Computed values

ScIr (B₂) for Ir richness = 0 was studied in PBE (five facets), where its share of {100} facets equals 43.0 %, its mean work function equals 3.28 eV and its mean surface stress equals 1.57 N/m. Within PBE surface energies in the Wulff construction, ZrOs (B2) at Os richness 0.3 is found to have a share of {100} facets of 10.3 %.